{"compound": "BH3 adsorbed on Ru(0001) precovered with 1.3 hfac per nm²", "system": "1.59 nm² cell, hfac: hexafluoroacetylacetonate", "method": "rev-vdW-DF2", "remark": "this method missed its lab check on clean surfaces; the clean surface's cell may differ in width", "ΔE_ads relative to the clean surface (positive = weaker adsorption) [eV]": -0.06}
{"compound": "SiCl4 adsorbed on Co/Si-terminated CoSi(100) precovered with 2.6 acac per nm²", "system": "1.56 nm² cell, acac: acetylacetonate", "method": "rev-vdW-DF2", "remark": "this method missed its lab check on clean surfaces; the clean surface's cell may differ in width; it binds differently on the clean surface", "ΔE_ads relative to the clean surface (positive = weaker adsorption) [eV]": 0.20}
{"compound": "SiH3SiH2SiH2 adsorbed on a silicon-terminated Mo3Si(110) slab precovered with 14.8 fluorine atoms per nm²", "system": "1.35 nm² of surface per periodic cell", "method": "optB88-vdW//rev-vdW-DF2", "remark": "the same calculation in rev-vdW-DF2 missed its lab check on clean surfaces; the surface itself rearranges; the layer rearranges into a lower form than its reference; an adsorbate has partly split; the layer has a lower arrangement that the search missed; may include a further rebuilding of the surface", "ΔE_ads relative to the clean surface (positive = weaker adsorption) [eV]": 1.35}
{"compound": "H2O2 on CH2CHCH2-precovered Rh(111) (3.0 CH2CHCH2/nm²)", "system": "1.01 nm² of surface per periodic cell", "method": "r2SCAN+rVV10//rev-vdW-DF2", "remark": "the same calculation in rev-vdW-DF2 missed its lab check on clean surfaces; an adsorbed state may be short-lived; the slab's lower magnetic state isn't used", "ΔE_ads relative to the clean surface (positive = weaker adsorption) [eV]": 0.03}
{"compound": "Ti(N(CH3)2)3Cp adsorbed on Si-terminated C54-TiSi2(111) precovered with 4.4 I per nm²", "system": "1.82 nm² of surface per periodic cell", "method": "rev-vdW-DF2", "remark": "this method missed its lab check on clean surfaces; it binds differently on the clean surface", "ΔE_ads relative to the clean surface (positive = weaker adsorption) [eV]": 0.66}
{"compound": "SiH3SiHSiH3 adsorbed on a silicon-terminated NbSi2(10-12) slab precovered with 16.3 fluorine atoms per nm²", "system": "1.53 nm² of surface per periodic cell", "method": "optB88-vdW//rev-vdW-DF2", "remark": "the same calculation in rev-vdW-DF2 missed its lab check on clean surfaces; the surface itself rearranges; the layer rearranges into a lower form than its reference; an adsorbed state may be short-lived; the layer has a lower arrangement that the search missed; may include a further rebuilding of the surface", "ΔE_ads relative to the clean surface (positive = weaker adsorption) [eV]": 0.68}
{"compound": "SiHI2 on the Si-terminated IrSi(011) surface (axes b < a < c) with a precoverage of 8.9 Cl per nm²", "system": "1.57 nm² of surface per periodic cell", "method": "RPBE//rev-vdW-DF2", "remark": "the same calculation in rev-vdW-DF2 missed its lab check on clean surfaces; an adsorbed state may be short-lived", "ΔE_ads relative to the clean surface (positive = weaker adsorption) [eV]": 2.08}
{"compound": "Si2Cl6 adsorbed on Si-terminated CoSi2(111) precovered with 2.7 Me-amd per nm²", "system": "1.49 nm² cell, Me-amd: N,N'-dimethylacetamidinate", "method": "rev-vdW-DF2", "remark": "this method missed its lab check on clean surfaces; the layer has a lower arrangement that the search missed; the clean surface's cell may differ in width", "ΔE_ads relative to the clean surface (positive = weaker adsorption) [eV]": -0.07}
{"compound": "Ni(CH2CHCH2)2 adsorbed on Ni-terminated δ-Ni2Si(100) (axes b < a < c) precovered with 5.7 Cl per nm²", "system": "1.05 nm² cell", "method": "rev-vdW-DF2", "remark": "this method missed its lab check on clean surfaces; it binds differently on the clean surface", "ΔE_ads relative to the clean surface (positive = weaker adsorption) [eV]": 1.37}
{"compound": "SiHCl3 adsorbed on a silicon-terminated TaSi2(10-12) slab precovered with 7.9 chlorine atoms per nm²", "system": "1.53 nm² of surface per periodic cell", "method": "rev-vdW-DF2", "remark": "this method missed its lab check on clean surfaces; the surface itself rearranges; the layer rearranges into a lower form than its reference; an adsorbed state may be short-lived; may include a further rebuilding of the surface; the clean surface was searched harder than the layer", "ΔE_ads relative to the clean surface (positive = weaker adsorption) [eV]": 0.11}
{"compound": "AlH3(N(CH3)3) adsorbed on the Al/Co-terminated (110) surface of CoAl, precovered with 3.3 PF3/nm²", "system": "0.91 nm² of surface per periodic cell", "method": "optB88-vdW//rev-vdW-DF2", "remark": "the same calculation in rev-vdW-DF2 missed its lab check on clean surfaces; it may split as it lands", "ΔE_ads relative to the clean surface (positive = weaker adsorption) [eV]": -0.08}
{"compound": "AlH(CH3)2 adsorbed on the Al/Ni-terminated (110) surface of NiAl precovered with 3.0 Me-amd per nm²", "system": "1.64 nm² cell, Me-amd: N,N'-dimethylacetamidinate", "method": "rev-vdW-DF2", "remark": "this method missed its lab check on clean surfaces; the clean surface's cell may differ in width", "ΔE_ads relative to the clean surface (positive = weaker adsorption) [eV]": 0.84}
{"compound": "SiHI2 on Si-terminated tetragonal WSi2(112) in the presence of preadsorbed oxygen (12.9 × 10¹⁴ atoms/cm²)", "system": "1.24 nm² of surface per periodic cell", "method": "optB88-vdW//rev-vdW-DF2", "remark": "the same calculation in rev-vdW-DF2 missed its lab check on clean surfaces; the surface itself rearranges; an adsorbed state may be short-lived; may include a further rebuilding of the surface", "ΔE_ads relative to the clean surface (positive = weaker adsorption) [eV]": 0.58}
{"compound": "HI adsorbed on Ir(111) precovered with 1.9 (Cp) per nm²", "system": "1.61 nm² cell", "method": "RPBE//rev-vdW-DF2", "remark": "the same calculation in rev-vdW-DF2 missed its lab check on clean surfaces; the layer rearranges into a lower form than its reference; an adsorbed state may be short-lived; the clean surface was searched harder than the layer; the clean surface's cell may differ in width; it binds differently on the clean surface", "ΔE_ads relative to the clean surface (positive = weaker adsorption) [eV]": 0.16}
{"compound": "SiH3SiH2 adsorbed on Ru/Si-terminated CsCl-type RuSi(110) precovered with 6.2 CO per nm²", "system": "0.97 nm² of surface per periodic cell", "method": "optB88-vdW//rev-vdW-DF2", "remark": "the same calculation in rev-vdW-DF2 missed its lab check on clean surfaces; a bond is so stretched that an adsorbate may be little more than its pieces; an adsorbed state may be short-lived", "ΔE_ads relative to the clean surface (positive = weaker adsorption) [eV]": 1.09}
{"compound": "RhCl on the Si-terminated RhSi(011) surface (MnP type, axes b < a < c) with a precoverage of 7.6 Cl per nm²", "system": "1.58 nm² of surface per periodic cell", "method": "r2SCAN+rVV10//rev-vdW-DF2", "remark": "the same calculation in rev-vdW-DF2 missed its lab check on clean surfaces; the surface itself rearranges; the layer rearranges into a higher form than its reference, and a lower one may exist; an adsorbed state may be short-lived", "ΔE_ads relative to the clean surface (positive = weaker adsorption) [eV]": 0.96}
{"compound": "SiH3CH3 adsorbed on Ni/Si-terminated NiSi(111) precovered with 6.9 Cl per nm²", "system": "1.16 nm² cell", "method": "RPBE//rev-vdW-DF2", "remark": "the same calculation in rev-vdW-DF2 missed its lab check on clean surfaces; it binds differently on the clean surface", "ΔE_ads relative to the clean surface (positive = weaker adsorption) [eV]": 0.38}
{"compound": "BH2 adsorbed on a (321) molybdenum surface already carrying 1.8 acetylacetonate groups per square nanometer", "system": "1.67 nm² cell, acac: acetylacetonate", "method": "rev-vdW-DF2", "remark": "this method missed its lab check on clean surfaces; the layer has a lower arrangement that the search missed; the clean surface's cell may differ in width", "ΔE_ads relative to the clean surface (positive = weaker adsorption) [eV]": -0.04}
{"compound": "AlH(CH3)2 adsorbate on the Al termination of Al3Ti(110) with an existing CH3CH(CH3)O adlayer (3.6 CH3CH(CH3)O nm⁻²)", "system": "1.4 nm² of surface per periodic cell", "method": "r2SCAN+rVV10//rev-vdW-DF2", "remark": "the same calculation in rev-vdW-DF2 missed its lab check on clean surfaces; the layer rearranges into a higher form than its reference, and a lower one may exist; an adsorbed state may be short-lived; it binds differently on the clean surface", "ΔE_ads relative to the clean surface (positive = weaker adsorption) [eV]": 0.89}
{"compound": "SiH3 on Si-terminated tetragonal MoSi2(112) with 1.8 C6H6 nm⁻² preadsorbed", "system": "1.65 nm² of surface per periodic cell", "method": "r2SCAN+rVV10//rev-vdW-DF2", "remark": "the same calculation in rev-vdW-DF2 missed its lab check on clean surfaces; an adsorbed state may be short-lived; the clean surface's cell may differ in width", "ΔE_ads relative to the clean surface (positive = weaker adsorption) [eV]": 0.25}
{"compound": "Al(CH3)3 adsorbed on Al-terminated γ-TiAl(110) precovered with 17.5 F per nm²", "system": "1.37 nm² of surface per periodic cell", "method": "r2SCAN+rVV10//rev-vdW-DF2", "remark": "the same calculation in rev-vdW-DF2 missed its lab check on clean surfaces; the surface itself rearranges; an adsorbed state may be short-lived; the layer has a lower arrangement that the search missed; the search may have missed a lower arrangement of the layer; may include a further rebuilding of the surface; the slab's lower magnetic state isn't used; it binds differently on the clean surface", "ΔE_ads relative to the clean surface (positive = weaker adsorption) [eV]": 0.30}
{"compound": "H2 adsorbed on (110)-oriented, Al/Ir-terminated IrAl after predeposition of 3.9 Al atoms per nm²", "system": "1.02 nm² of surface per periodic cell", "method": "r2SCAN+rVV10//rev-vdW-DF2", "remark": "the same calculation in rev-vdW-DF2 missed its lab check on clean surfaces; it may split as it lands", "ΔE_ads relative to the clean surface (positive = weaker adsorption) [eV]": -0.02}
{"compound": "AlH3(N(CH3)3) adsorbed on Al-terminated RuAl(100) precovered with 2.5 (EtCp) per nm²", "system": "1.61 nm² cell", "method": "optB88-vdW//rev-vdW-DF2", "remark": "the same calculation in rev-vdW-DF2 missed its lab check on clean surfaces; the layer rearranges into a higher form than its reference, and a lower one may exist; the search may have missed a lower arrangement of the layer; the clean surface's cell may differ in width", "ΔE_ads relative to the clean surface (positive = weaker adsorption) [eV]": 0.57}